Calculated properties

Rb3KNa2Li2Te4 (Fmm2); PBEsol (remark: doubtful); hole effective mass m_h* harmonically averaged over directions 0.890 mₑ
AgGaP2S6 (C2), nanosheet, thickness 1 layer; r²SCAN+D3(BJ); hole effective mass m_h* harmonically averaged over directions 0.985 mₑ
Sr4Pb4S4TeSe3 (R3m); r2SCAN; hole effective mass m_h* harmonically averaged over directions 0.414 mₑ; ΔH_mix relative to SrPbSSe (R3m) and SrPbSTe (R3m) 9.739 meV atom⁻¹
hafnium molybdate (P-3m1), nanosheet, 2 layers thick; MS0; hole effective mass m_h* harmonically averaged over directions 5.014 mₑ
Te2Se (R3m); TASK; hole effective mass m_h* harmonically averaged over directions 0.362 mₑ
SrAu2SnSe4 (I222); r2SCAN; hole effective mass m_h* harmonically averaged over directions 0.701 mₑ
Mg3Sn5O8 (Cmm2), nanosheet, 2 layers thick; LDA; hole effective mass m_h* harmonically averaged over directions 1.073 mₑ
Al3B2P4As (Cm); LDA (remark: doubtful); hole effective mass m_h* harmonically averaged over directions 0.417 mₑ
Ga8Te3Se5 (Cm); PBEsol+D3; hole effective mass m_h* harmonically averaged over directions 0.245 mₑ
KFeAgF6 (C2); PBEsol (remark: doubtful); hole effective mass m_h* harmonically averaged over directions 6.428 mₑ
VH4O2ICl (Cm); PBEsol+SOC (remark: not the ground state; doubtful); hole effective mass m_h* harmonically averaged over directions 3.490 mₑ
Sb2STe2 (Pm), nanosheet, thickness 1 layer; LDA; hole effective mass m_h* harmonically averaged over directions 0.510 mₑ
Fr3Ag3Sb2 (R-3m); r2SCAN; hole effective mass m_h* harmonically averaged over directions 0.709 mₑ; VRH shear modulus G 5.95 GPa; VRH Young's modulus 16.01 GPa; C11 25.79 GPa; C12 10.95 GPa; C13 12.26 GPa
Cd4HgS4Se (Imm2); TM; hole effective mass m_h* harmonically averaged over directions 0.261 mₑ
K4Ba4Hg4Bi3Sb (P-43m); PBEsol; hole effective mass m_h* harmonically averaged over directions 0.269 mₑ; VRH shear modulus G 14.90 GPa; VRH Young's modulus 37.25 GPa; ω_max(Γ) of the simulation cell 129.3 cm^-1; ΔH_mix relative to KBaHgBi (F-43m) and KBaHgSb (F-43m) 0.066 meV atom⁻¹; ν (Hill average) 0.250
MoGaO3 (C2/c); r2SCAN (remark: not the ground state; doubtful); hole effective mass m_h* harmonically averaged over directions 4.636 mₑ